DFT results

Formula, Symmetry, Method, Cr-projected spin moment magnitude from a calculation with spin-orbit coupling [Bohr magnetons], net spin moment with SOC [μB per formula unit]
W₃Cr, Fm3̄m, DFT (r2SCAN), 0.43, 0.20